Calculated properties

HSEsol gives HfZr₂TiO₈ (space group I4̄2m) (remark: doubtful: it includes the strain energy of another functional's geometry) a formation energy referenced to the I4̄2m phases of HfZr₃O₈ and HfTi₃O₈ of -23.23 meV per atom.